Simulation summary

Q: What does r²SCAN give for GaAl4P2As3 [I-4m2] (remark: doubtful)?
A: The mean electron mass is 0.34 electron masses.

Task: estimate the GGA-PBEsol result for HfCrAuSi2 [I-4m2].
Answer: density of states within about 0.4 eV of the Fermi level 0.713 states/eV per atom, spin polarisation near the Fermi level -19.38 % and largest spin moment on one atom 1.489 μB

Q: What does GGA-PBEsol give for a neutral v(Sb) center (site 2 of 2) in MnPd12Sb3 [P4/mmm] (32-atom cell, chemical potentials of the pure elements)?
A: The defect formation energy is 2.97 eV.

Q: What does GGA-PBEsol give for a Sb(Se) center in a sheet of BiSeBr (1 out of 12) (remark: doubtful)?
A: The work function is 5.81 eV.

Q: What does HSE06 give for a Cu(Cr) center in beta-Cr2N (1 out of 18)?
A: The density of states within about 0.4 eV of the Fermi level is 0.553 states/eV per atom.

Q: What does PBEsol+D3 give for Cs2PbSn2Te4(0 1 0) surface [C2/m] (t_film = 8.8 Å)?
A: The ionization potential is 4.45 eV.

Task: estimate the r²SCAN result for a Cr(Ti) center in ZrTi2Pt9 [P4/mmm] (1 out of 4).
Answer: lattice constant a 3.955 Å, lattice constant c 11.85 Å, mean distance from the doped site to its 12 nearest neighbours 2.793 Å and change in volume per atom -0.185 %

Task: estimate the HSE06 result for an Ag(Zr) center in orthorhombic SrZrO3 [Pnma] (1 out of 8) (remark: doubtful).
Answer: calculated widest gap near the Fermi level 2.624 eV, net spin moment of the cell 0.500 μB and largest spin moment on one atom 0.192 μB

Task: estimate the GGA-PBEsol result for TiCu2(0 1 0) surface [Cmcm] (t_film = 9.0 Å).
Answer: work function 4.58 eV

Q: What does HSE06 give for a film with its surfaces parallel to the (001) planes of MgY2Se3 (thickness: approx. 9 Å, indexing: ordered cell)?
A: The work function is 2.13 eV.

Q: What does GGA-PBEsol give for Y2PdGe(0 1 0) surface [Amm2] (t_film = 5.8 Å)?
A: The density of states within about 0.2 eV of the Fermi level is 1.086 states/eV per atom.

Task: estimate the LDA result for Co4PtAl5(1 1 0) surface [P4/mmm] (t_film = 7.9 Å).
Answer: net moment 0.03 μB per atom

Q: What does r²SCAN give for Ba2MgF6(1 0 0) surface [I4/mmm] (t_film = 8.0 Å)?
A: The ionization potential is 7.58 eV.

Task: estimate the HSE06 result for the (100) surface of TiW3N4 [Imm2] (4.3 Å film).
Answer: density of states within about 0.2 eV of the Fermi level 0.547 states/eV per atom

Task: estimate the r2SCAN+rVV10 result for a Fe(W) center in WSnS4 [Cm] (1 out of 6).
Answer: lattice constant a 12.11 Å, lattice constant b 3.360 Å, lattice constant c 6.196 Å, mean distance from the doped site to its 6 nearest neighbours 2.369 Å and change in volume per atom -1.312 %

Task: estimate the vdW-DF-cx result for a neutral v(Au) center in Mg2Pd4AuBi [R-3m] (32-atom cell, chemical potentials of the pure elements) (remark: doubtful: it includes the strain energy of another functional's geometry).
Answer: defect formation energy 1.92 eV

Q: What does r²SCAN give for the (11-20) surface of CoPtGe4 [R-3m] (8.1 Å film)?
A: The density of states within about 0.2 eV of the Fermi level is 0.523 states/eV per atom.

Task: estimate the MS1 result for CuZnGaSe3(0 1 0) surface [Cm] (t_film = 4.0 Å).
Answer: ionization potential 5.15 eV

Q: What does LDA give for a neutral Ti vacancy (11-fold site) in Ti5Ni4P4 [P-1] (26-atom cell)?
A: The density of states within about 0.4 eV of the Fermi level is 0.725 states/eV per atom.

Task: estimate the HSE06 result for BaSnF6 [R-3m].
Answer: onset of strong absorption (10 per μm) 8.543 eV, reflectance at 589 nm 3.356 %, refractive index at 589 nm 1.449, extinction coefficient at 589 nm 0.000, refractive index at 193 nm 1.543 and extinction coefficient at 193 nm 0.000

Q: What does HSE06 give for TiAg2(10-11) surface [P6/mmm] (t_film = 8.9 Å)?
A: The work function is 4.20 eV.

Task: estimate the r²SCAN result for a Hf(Y) center in beta-Y2Si2O7 (1 out of 6).
Answer: lattice constant a 6.885 Å, lattice constant b 9.027 Å, lattice constant c 4.644 Å, mean distance from the doped site to its 6 nearest neighbours 2.177 Å and change in volume per atom -1.593 %

Task: estimate the HISS result for an atomically thin sheet of MoTlOI4 [C2] (3-layer-thick film) (remark: not the ground state).
Answer: net moment 0.14 μB per atom

Q: What does GGA-PBEsol give for RbCrSe2 [R3m]?
A: The bulk modulus is 49 GPa.